DFT results

HSE06 hybrid DFT gives vacant O site in a stack of (010)-oriented monoclinic ZrO2 between TiN(001) contacts with 5.5×10¹⁴ more O atoms per cm² (d = 2.0 Å from the electrode's outermost plane, interface 2, 1 Ti + 2 Zr coordination, 9.2×10¹³ cm^-2) (remark: one site in one model; the defect moves or rebonds away from this site) a number of electrons transferred from the defect to the electrode (Bader) of 1.02.